Sc3Pd12Bi in P4/mmm, #123 by DFT-r2SCAN => imaginary part of the dielectric constant due to interband transitions at 0.5 eV 45, imaginary part of the dielectric constant due to interband transitions at 0.75 eV 39, imaginary part of the dielectric constant due to interband transitions at 1 eV 28, imaginary part of the dielectric constant due to interband transitions at 1.25 eV 23, imaginary part of the dielectric constant due to interband transitions at 1.5 eV 22, imaginary part of the dielectric constant due to interband transitions at 2 eV 26
Zr2FePdSb2 in I-42d, 121Sb Mössbauer spectrum by DFT-r2SCAN => Sb isomer shift relative to InSb 2.58 mm/s, quadrupole coupling eQV_zz at the Sb site 1.53 mm/s, Sb-site V_zz -3.50 ×10²¹ V/m², EFG asymmetry parameter η at the Sb site 0.84